DFT results

* Nb4CoGe (space group No. 124): DFT-r2SCAN modulus of rigidity (G) 107 GPa, E 270 GPa
* Lu3TaO7 (021) surface (space group No. 20): DFT-r2SCAN surface energy γ 1.27 J m-2
* Hf2GeSiTe2 (space group Pccm): DFT-r2SCAN cell volume per atom 23.4 Å³ per atom
* CuAsTe (space group No. 15), temperature: 300: r2SCAN+rVV10 lattice thermal conductivity along the c axis at 300 K (BTE, r2SCAN) 1.15 W/mK
* K2GeH2 (space group No. 2): DFT-r2SCAN difference in reflectivity between polarization directions at a wavelength of 555 nm 11 points
* AgIr2S4 (space group No. 12): DFT-HSE06 ε_∞ 11.57, lowest optical phonon frequency ω_opt(Γ) 35 cm⁻¹, highest optical phonon frequency for q → 0 including the nonanalytic term 431 cm⁻¹
* Sc2Mg12N3 (space group P3m1): DFT-r2SCAN magnetic moment 0.00 μ_B/atom
* Cs3AsTe3 (space group No. 160): Boltzmann equation in r2SCAN+rVV10 relative coherence contribution to the lattice thermal conductivity at 300 K (dispersion-corrected r2SCAN) 13 %, anisotropy factor κ_lat(max)/κ_lat(min) at T = 300 K from the BTE with the r2SCAN meta-GGA 2.69, minimum over directions of the lattice thermal conductivity κ_l at 300 K from r2SCAN Boltzmann transport 0.30 W/mK, mean phonon Γ/ω (r2SCAN+vdW, 300 K) 4.1 %, average lattice thermal conductivity at 300 K from the Boltzmann transport equation with r2SCAN 0.47 W/mK
* Co3ZnSi2 (space group No. 123): DFT-r2SCAN modulus of rigidity (G) 101 GPa, E 260 GPa
* LiBeP (space group No. 62): HSE06 with spin-orbit coupling where it matters, over all directions average electron effective mass 0.54 m0
* Fe3CoSi4 (space group No. 143): DFT-r2SCAN highest magnetic moment on any atom 1.78 μ_B, net magnetization 0.42 T, magnitude of the spin polarisation of the Fermi-level density of states 50 %, energetic preference for ferromagnetism over the lowest-lying alternative ordering 12 meV per magnetic atom
* AgPb2Cu2V3O12 (space group No. 142): r2SCAN+U (remark: the magnetic order is undecided) magnetic moment 0.10 μ_B/atom
* InSbTe (space group No. 62), temperature: 300: r2SCAN+rVV10 lattice thermal conductivity along the most conductive direction at 300 K (BTE, r2SCAN) 6.03 W/mK, directionally averaged lattice thermal conductivity κ_l at 300 K for a monoisotopic composition (Peierls–Boltzmann equation, r2SCAN) 3.12 W/mK, Γ_4ph/Γ_total of heat-carrying phonons at 300 K (r2SCAN, BTE) 11.0 %, phonon mean free path at 50% cumulative lattice thermal conductivity at 300 K (BTE, r2SCAN) 41.3 nm, κ_L along a at 300 K (BTE, r2SCAN) 2.49 W/mK, lattice thermal conductivity along the b axis at 300 K (BTE, r2SCAN) 6.03 W/mK
* LiCaCuSiS4 (space group No. 82): r2SCAN, of the electrons alone, at long wavelengths double refraction 0.089, n 2.317
* NaPt2S3 (space group No. 164): optB86b-vdW cell volume per atom 20.2 Å³ per atom
* Co3Sn4Ge3 (space group No. 229): DFT-r2SCAN bulk modulus 111 GPa
* Cu2Si2As3P (space group No. 31), start: r²SCAN: G0W0 from r2SCAN hot-electron lifetime at 2 eV (G0W0) 21.4 fs, G₀W₀ IMFP for 2 eV electrons 8.2 nm, G0W0 hole lifetime at 2 eV 2.8 fs, hole IMFP at 2 eV (G0W0) 0.7 nm, G₀W₀ IMFP for 5 eV electrons 1.3 nm
* BaPbAl4O8 (space group No. 6): DFT-r2SCAN cell volume per atom 14.5 Å³ per atom
* Ca2Cu9Zn8 (10-10) surface (space group No. 166): DFT-r2SCAN surface energy γ 1.31 J m-2
* TiP (space group No. 194): DFT-PBEsol modulus of rigidity (G) 99 GPa, E 243 GPa
* pseudobrookite Fe2TiO5: r2SCAN+U magnetic moment 0.00 μ_B/atom
* chalcopyrite AgInS2, bands: hse06, direction: fastest, kelvin: 300, field: 100, length: 50, height: 0.6: ensemble Monte Carlo (on r2SCAN's valleys corrected by HSE06, with an input set by hand) (remark: with an input chosen by hand) μ_e along the field (Monte Carlo) 940 cm²/Vs
* CoNi2Ga2Ge (space group No. 38): DFT-r2SCAN modulus of rigidity (G) 91 GPa, E 229 GPa
* Ca11Bi2O11 (space group No. 12): rev-vdW-DF2 cell volume per atom 15.6 Å³ per atom